| Crystal | System | Theory | Remark | Result |
|---|---|---|---|---|
| amorphous InGaZnO4 (cooled at 3 K/ps) | O atom (neighbours Ga at 1.86 Å (which has 3 O), Zn at 1.93 Å (4 O), In at 2.15 Å (5 O); 2.1 Å from the defect) at an O vacancy (charge 0; the missing O was bonded to 3 Ga; nearest metals Ga at 1.7 Å, Ga at 1.9 Å, Ga at 2.4 Å, Ga at 2.8 Å and Zn at 3.3 Å), 1 eV broadening, energy scale calibrated to ZnO's measured peak | r²SCAN with half a core hole | not checked against measurements; a learned potential made the glass | peak cross-section of the O K-edge absorption (the only peak) 1.00 Mb |
| amorphous In-Ga-Zn oxide (In:Ga:Zn = 4:2:3) | O atom (neighbours Ga at 1.94 Å (which has 5 O), Zn at 1.96 Å (4 O), In at 2.21 Å (6 O), In at 2.25 Å (5 O); 2.45 Å from the defect) at an O vacancy (charge 0; the missing O was bonded to 3 In and 1 Zn; nearest metals In at 1.9 Å, In at 2.2 Å, Zn at 2.3 Å, In at 2.3 Å and Zn at 3.2 Å), 1 eV broadening, energy scale calibrated to ZnO's measured peak | LAK with a full core hole on r²SCAN geometries | not checked against measurements; a learned potential made the glass; it may ionize in a larger cell | peak cross-section of the O K-edge absorption (1st of 4 peaks) 1.17 Mb; peak cross-section of the O K-edge absorption (2nd of 4 peaks) 0.63 Mb; peak cross-section of the O K-edge absorption (3rd of 4 peaks) 0.50 Mb; peak cross-section of the O K-edge absorption (4th of 4 peaks) 0.48 Mb |
| In-Ga-Zn oxide (amorphous, 10:1:1 metal atomic ratio) | O atom (neighbours In at 2.08 Å (which has 5 O), In at 2.11 Å (6 O), In at 2.16 Å (6 O)), defect-free, quenched sample 2, 1 eV broadening, energy scale calibrated to ZnO's measured peak | r²SCAN with a full core hole | not checked against measurements; a learned potential made the glass | peak cross-section of the O K-edge absorption (1st of 2 peaks) 0.94 Mb; peak cross-section of the O K-edge absorption (2nd of 2 peaks) 0.89 Mb |
| In-Ga-Zn oxide (amorphous, 1:3:2 metal atomic ratio) | O atom (neighbours Ga at 1.88 Å (which has 5 O), In at 2.10 Å (5 O), In at 2.18 Å (6 O)), defect-free, quenched sample 3, 1 eV broadening, energy scale calibrated to ZnO's measured peak | r²SCAN with half a core hole | not checked against measurements; a learned potential made the glass | peak cross-section of the O K-edge absorption (1st of 4 peaks) 0.94 Mb; peak cross-section of the O K-edge absorption (2nd of 4 peaks) 0.88 Mb; peak cross-section of the O K-edge absorption (3rd of 4 peaks) 0.85 Mb; peak cross-section of the O K-edge absorption (4th of 4 peaks) 1.03 Mb |